DFT results

formula & case & theory & remark & lower limit of log10 of the uptake rate on Cl-terminated Si over that on SiO2 (150 °C) & lower limit of log10 of the uptake rate on Cl-terminated Si over that on SiO2 (250 °C) & upper limit of log10 of the uptake rate on Cl-terminated Si over that on SiO2 (150 °C) & upper limit of log10 of the uptake rate on Cl-terminated Si over that on SiO2 (250 °C) \\
\hline
Si(100)-(2×1), with one Cl on each dimer atom versus amorphous SiO2 with 4.1 OH per nm² & initial uptake of HfCl4 after the inhibitor (dimethylamino)trimethylsilane (100 Pa; a layer with a one-molecule gap in each cell wherever it stays), precursor at 10 Pa & transition-state theory on optB88-vdW//r²SCAN+rVV10 (no better than guessing on published processes) & r2SCAN+rVV10 missed its lab check on sticking probabilities; first steps on ideal surfaces, not a film's selectivity; one patch of a glass that a learned potential made; the limits are for a further step that takes 1 s or no time; the slab has a lower form; this approach missed its lab check on selectivity; uptake on Cl-terminated Si is rough; uptake on SiO2 may be too high & -37.1 & -32.4 & -27.1 & -22.2 \\